DFT results

Formula	Space group	Functional	Enthalpy of formation [eV per atom]
orthorhombic ytterbium oxide bromide	Pmmn	r2SCAN+D4	-2.8
monoclinic BaCsAsP₆	P2₁/m	r2SCAN+rVV10	-0.5